Computed values

## ordered CuAl0.25Ga0.75Se0.5Te1.5 [P1, #1]
HSE06 results
remark: doubtful: it includes the strain energy of another functional's geometry
energy of mixing from Cu2Ga2SeTe3 and Cu2Al2SeTe3 in the Cm structure: 0.643 meV/atom

## ordered CuAl0.5Ga0.5Se0.5Te1.5 [Cm, #8]
HSE06 results
remark: doubtful: it includes the strain energy of another functional's geometry
energy of mixing from Cu2Ga2SeTe3 and Cu2Al2SeTe3 in the Cm structure: -1.483 meV/atom